Calculated properties

When the Au_i defect in zinc-blende GaAs (F-43m) (charge +1, atom: Ga with 4 As at 2.40 to 2.68 Å and 1 Au at 2.54 Å, 2.5 Å from the defect) is calculated with r2SCAN meta-GGA, the net Bader charge on Ga in the ground state is 0.66 e and the change in Ga Bader charge relative to the perfect crystal is -0.01 e.